First-principles data

| compound | symmetry | method | result |
|---|---|---|---|
| K2H4TeO6 | C2/c | r2SCAN+rVV10 | electron occupation of the 3p subshell per potassium atom 6.0; VBM-referenced center of mass of the occupied K 3p partial DOS -11.08 eV; electron occupation of the 1s subshell per hydrogen atom 0.3; VBM-referenced center of mass of the occupied H 1s partial DOS -5.70 eV; electron occupation of the 5s subshell per tellurium atom 0.7; VBM-referenced center of mass of the occupied Te 5s partial DOS -9.47 eV |
| Sb3O6TeCl | Cm | hybrid DFT (HSE06) | computed band gap E_g 3.8 eV |
| MgCoGa4 intermetallic | #51 | DFT (r2SCAN) | imaginary dielectric function ε_2 (interband only) at 0.5 eV 23; imaginary dielectric function ε_2 (interband only) at 0.75 eV 28; imaginary dielectric function ε_2 (interband only) at 1 eV 29; imaginary dielectric function ε_2 (interband only) at 1.25 eV 32; imaginary dielectric function ε_2 (interband only) at 1.5 eV 34; imaginary dielectric function ε_2 (interband only) at 2 eV 36 |
| Cu2AuPSe4 | #121 | DFT (r2SCAN) | mass per unit volume 6.45 g cm⁻³ |